Computed values

crystal; case; theory; remark; N-Si bond distance [angstrom]; bond length between surface N and adsorbate Zn [angstrom]
adsorbate-free β-Si₃N₄(10-10); "surface N atom (bonded to 2 Si, and to Zn of the adsorbate; level with the adsorbate-free surface's top heavy atom; one of 2 alike) beside reacted ZnEt2 (split into C2H5Zn (on N) and C2H5 (on Si)), coverage 0.76 × 10¹⁴ cm⁻²"; r²SCAN+rVV10; other products may be lower; 1.65; 2.07